Q: What does RPBE//rev-vdW-DF2 give for the reaction Ir(EtCp)(cod)* + O* → Ir(EtCp)* + cyclo[CH(O)CH2CH2CHCHCH2CH2CH]* on Ir(111) (cod: 1,5-cyclooctadiene) (remark: this method puts whole depositions too far uphill)?
A: The energy change of the surface reaction, each species adsorbed on its own is -0.67 eV.

Task: estimate the PBEsol on HSE06 geometries result for the mean line of the regular Si atoms inside the amorphous SiO2 in a stack of SiO2 on (001) silicon (model 2) (remark: one small model of the interface; the frozen core made Si's shifts 12% too large in test molecules).
Answer: standard deviation of per-atom Si 2p shifts in the initial-state approximation 0.16 eV

Q: What does PBE0-D3(BJ)//ωB97X-D3(BJ) give for the AgCl⁺ + PH3 + 2e⁻ channel in electron ionization of gas-phase AgCl(PH3) (remark: not checked against measurements)?
A: The thermochemical threshold at 0 K is 11.26 eV.

Task: estimate the harmonic transition-state theory on r2SCAN+rVV10//rev-vdW-DF2 result for the reaction Al(CH3)* + H* → Al* + CH4* on Al-terminated γ-TiAl(110) (remark: the same calculation in rev-vdW-DF2 missed its lab check on barriers; the slab's lower magnetic state isn't used).
Answer: log10 of the forward rate constant in s⁻¹ at 200 °C, per site at unit coverages -12.3, log10 of the forward rate constant in s⁻¹ at 300 °C, per site at unit coverages -7.9, log10 of the forward rate constant in s⁻¹ at 400 °C, per site at unit coverages -4.8 and log10 of the reverse rate constant in s⁻¹ at 300 °C, per site at unit coverages 0.8

Task: estimate the r²SCAN result for an additional O atom in a-W36Si14N50 (in one cell, at the highest saddle of the easiest endless path, with nearby atoms W 2.01, W 2.03, W 2.06, Si 2.11, N 2.23 Å away) (remark: a learned potential made the glass; no mode is imaginary here, as the unstable one also moves the host).
Answer: frequency of the lowest of three localized O vibrations with the host held fixed 390 cm-1, O vibrational frequency (host atoms fixed, middle of three modes) 588 cm-1 and O vibrational frequency (frozen host, highest of three modes) 621 cm-1

Task: estimate the r²SCAN result for a-InGaZnO (In:Ga:Zn = 4:2:3) with one O atom replaced by F (O site with d(O–Ga) = 1.83 Å, d(O–Zn) = 2.03 Å, d(O–In) = 2.18 Å in the defect-free cell) (remark: a learned potential made the glass; not checked against measurements; one site in one model; in a larger cell the conduction band may take its electrons).
Answer: charge-state transition level (1-/1+) under the CBM -1.22 eV

Task: estimate the GGA-PBEsol result for the cobalt silicide CoSi2 [No. 225] (C1 (fluorite) structure, equal triaxial tension).
Answer: hydrostatic tensile stress at a mean linear strain of 12% 28.3 GPa, hydrostatic tensile stress at a mean linear strain of 14% 28.7 GPa, hydrostatic tensile stress at a mean linear strain of 16% 28.7 GPa, hydrostatic tensile stress at a mean linear strain of 18% 28.2 GPa and hydrostatic tensile stress at a mean linear strain of 20% 27.6 GPa

Q: What does rev-vdW-DF2 give for the band of the C-H stretch of CH2 bonded to C and N (the higher in wavenumber of 2 such; 3 modes per cell) at the reacting site after the step Si-H* + Hf(NEtMe)4 → Si-Hf(NEtMe)3* + HNEtMe on Si(111), with one H on each top Si atom (1.2 nm² cell) (remark: not checked against measurements; the product may have lower forms)?
A: The IR intensity per cell with the field normal to the surface is 4.1 km/mol.

Q: What does HISS give for N on O's site in amorphous In-Ga oxide (In:Ga = 2:1) (at an O site originally bonded to In at 2.08 Å, In at 2.14 Å, In at 2.15 Å, In at 2.40 Å, Fermi level at the conduction band minimum, against ½N2 and ½O2) (remark: a learned potential made the glass; not checked against measurements, and a related check on crystals missed; a single hole may be bound too weakly; one site in one model)?
A: The E^f (q = 0) is 4.79 eV.

Task: estimate the r²SCAN result for a Zn atom (bonded to 4 O; 2.53 Å from the defect) at interstitial H (charge +1; as a hydroxyl; nearest metals Zn at 2.4 Å, Zn at 2.5 Å, Zn at 2.5 Å, Zn at 2.6 Å and Zn at 2.7 Å) in amorphous In-Zn-O with In:Zn = 1:5 (remark: such values missed their lab check; a learned potential made the glass; includes a lasting rearrangement of the glass).
Answer: ⁶⁷Zn NMR quadrupolar coupling parameter C_Q -19.9 MHz and asymmetry parameter η of the electric field gradient tensor 0.48

Q: What does r²SCAN give for an additional H atom in a-Ti37Al27C36 (in one cell, at the highest saddle of the easiest endless path, with nearby atoms Al 1.69, Ti 1.86, Al 2.01 Å away, without zero-point energy) (remark: not checked against measurements; for H in metallic glasses such barriers are mostly above the measured ones; a learned potential made the glass)?
A: The energy barrier to permeation per permeating atom measured from gas-phase H2 is 0.41 eV and the diffusion barrier is 1.03 eV.

Q: What does HSE06-D3(BJ)//r2SCAN+rVV10 give for the etch step (*Br)2(*O)2HfBr2 → the surface without it + HfBr4(g) (HfBr4 leaving; once the site has reacted with 4 HBr) on amorphous HfO2 with an unpassivated surface (lateral cell area of 1.19 nm²) (remark: not checked against measurements; one patch of a glass that a learned potential made; other bonds change too)?
A: The overall reaction energy to the desorbed products is 2.72 eV and the product desorption energy is 2.23 eV.